First-principles data

[PET-MAD-S 1.6 (machine-learned potential)] InAu (I41/amd, No. 141) (remark: without LO-TO splitting): highest zone-center phonon frequency = 142 cm⁻¹
[HSEsol] GeSe (R-3m): calculated band gap = 0.20 eV [measured: GeSe (orthorhombic, Pnma): band gap 1.16 eV]